Computed values

crystal  system  method  remark  result
hydrogenated a-SiC containing 42 atom % H (Si₄₀C₄₄H₆₀ supercell)  reaction Si-CH3 + HBr → Si-Br + CH4 of one molecule with one Si-CH3 bond, at one 1.87 Å bond picked for a low transition state, with the attacked Si bonded to 1 H and 3 C, and the leaving C to 3 H and 1 Si at angles of 107°, 112° and 114° to the bond, before the molecule comes  r2SCAN+rVV10  the glass is a bond-switching model  Bader charge of the attacked Si 2.70 e; Bader charge of the leaving C -0.74 e
SiOₓ glass (x = 1.75, simulated as Si₄₀O₇₀)  reaction Si-Si + H2 → Si-H + H-Si of one molecule with one Si-Si bond, pre-reaction complex at a typical Si–Si site, d = 2.35 Å, attacked Si coordinated by 3 O and 1 Si, leaving Si by 3 O and 1 Si making 105°, 112° and 116° with the bond  r2SCAN+rVV10  the glass is a bond-switching model  Bader charge of the attacked Si 2.54 e; Bader charge of the leaving Si 2.44 e; Bader charge of the molecule's attacking H 0.01 e; Bader charge of the transferred H 0.00 e
amorphous Zn2SiO4  reaction Si-O + HCl → Si-Cl + H-O of one molecule with one Si-O bond, at one 1.61 Å bond picked as typical, with the attacked Si bonded to 4 O, and the leaving O to 1 Si and 2 Zn at angles of 108° and 143° to the bond, before the molecule comes  r2SCAN+rVV10  a learned potential made the glass  Bader charge of the attacked Si 3.22 e; Bader charge of the leaving O -1.48 e
amorphous ZrSiO4  reaction Si-O + NH3 → Si-NH2 + H-O of one molecule with one Si-O bond, at one 1.67 Å bond picked for a low transition state, with the attacked Si bonded to 4 O, and the leaving O to 1 Si and 2 Zr at angles of 98° and 105° to the bond, in the product  r2SCAN+rVV10  a learned potential made the glass; other bonds change too  Bader charge of the attacked Si 3.20 e; Bader charge of the leaving O -1.32 e; Bader charge of the molecule's N -1.60 e; Bader charge of the transferred H 0.65 e
borophosphosilicate glass (Si₂₈B₆P₄O₇₅, B:P:Si = 3:2:14)  reaction Si-O + HBr → Si-Br + H-O of one molecule with one Si-O bond, at one 1.62 Å bond picked for a low transition state, with the attacked Si bonded to 4 O, and the leaving O to 1 B and 1 Si at an angle of 123° to the bond, before the molecule comes  r2SCAN+rVV10  the glass is a bond-switching model  Bader charge of the attacked Si 3.26 e; Bader charge of the leaving O -1.62 e
phosphosilicate glass (P/Si molar ratio 0.125, simulated as Si₃₂P₄O₇₄)  reaction Si-O + H2S → Si-SH + H-O of one molecule with one Si-O bond, TS structure for a 1.61 Å scissile bond chosen as representative, where the attacked silicon has 4 O ligands and the leaving oxygen binds 2 Si at 158° to the bond  r2SCAN+rVV10  the glass is a bond-switching model  Bader charge of the attacked Si 3.15 e; Bader charge of the leaving O -1.50 e; Bader charge of the molecule's S -0.53 e; Bader charge of the transferred H 0.56 e
HfSiO₄ glass  reaction Si-O + HBr → Si-Br + H-O of one molecule with one Si-O bond, at one 1.6 Å bond picked for a low transition state and for a low product, with the attacked Si bonded to 4 O, and the leaving O to 2 Si at an angle of 130° to the bond, with the molecule beside it, before it reacts  r2SCAN+rVV10  a learned potential made the glass; other bonds change too  Bader charge of the attacked Si 3.25 e; Bader charge of the leaving O -1.64 e; Bader charge of the molecule's Br -0.13 e; Bader charge of the transferred H 0.20 e
TiSi₂O₆ glass  reaction Si-O + NH3 → Si-NH2 + H-O of one molecule with one Si-O bond, precursor state, intact molecule beside a representative 1.63 Å bond in a 126° Si–O–Si bridge, target Si bound to 4 O, departing O to 2 Si  r2SCAN+rVV10  a learned potential made the glass; other bonds change too  Bader charge of the attacked Si 3.25 e; Bader charge of the leaving O -1.63 e; Bader charge of the molecule's N -1.26 e; Bader charge of the transferred H 0.46 e
amorphous SiOCN with 11 at.% H (Si₄₀O₄₀N₁₈C₁₀H₁₄ model)  reaction Si-N + HBr → Si-Br + H-N of one molecule with one Si-N bond, at one 1.73 Å bond picked as typical, with the attacked Si bonded to 3 O and 1 N, and the leaving N to 3 Si at angles of 115° and 122° to the bond, before the molecule comes  r2SCAN+rVV10  the glass is a bond-switching model  Bader charge of the attacked Si 3.21 e; Bader charge of the leaving N -2.33 e
porous organosilicate glass (SiCOH) with a CH3:Si ratio of 2:3 (Si₂₇C₁₈O₄₅H₅₄ model)  reaction Si-O + CH3OH → Si-OCH3 + H-O of one molecule with one Si-O bond, in the transition state, for a 1.62 Å bond chosen as representative, where the Si under attack is bound to 3 O and 1 C and the departing O to 2 Si at 139° to the bond  r2SCAN+rVV10  the glass is a bond-switching model  Bader charge of the attacked Si 3.14 e; Bader charge of the leaving O -1.53 e; Bader charge of the molecule's O -1.34 e; Bader charge of the transferred H 0.66 e
amorphous Si4O5N2  reaction Si-N + H2 → Si-H + H-N of one molecule with one Si-N bond, at one 1.84 Å bond picked for a low transition state and for a low product, with the attacked Si bonded to 3 O and 1 N, and the leaving N to 3 Si at angles of 110° and 142° to the bond, at the transition state  r2SCAN+rVV10  a learned potential made the glass  Bader charge of the attacked Si 3.14 e; Bader charge of the leaving N -2.14 e; Bader charge of the molecule's attacking H -0.17 e; Bader charge of the transferred H 0.10 e
densified amorphous SiO2  reaction Si-O + H2 → Si-H + H-O of one molecule with one Si-O bond, at one 1.65 Å bond picked for a low product, with the attacked Si bonded to 4 O, and the leaving O to 2 Si at an angle of 124° to the bond, with the molecule beside it, before it reacts  r2SCAN+rVV10  the glass is a bond-switching model  Bader charge of the attacked Si 3.25 e; Bader charge of the leaving O -1.63 e; Bader charge of the molecule's attacking H 0.00 e; Bader charge of the transferred H 0.00 e
a-Si:H supercell of composition H₁₂Si₁₀₈ (hydrogen atomic fraction 10%)  reaction Si-Si + HBr → Si-Br + H-Si of one molecule with one Si-Si bond, at one 2.35 Å bond picked as typical, with the attacked Si bonded to 4 Si, and the leaving Si to 4 Si at angles of 98°, 100° and 102° to the bond, before the molecule comes  r2SCAN+rVV10  a learned potential made the glass  Bader charge of the attacked Si 0.03 e; Bader charge of the leaving Si 0.05 e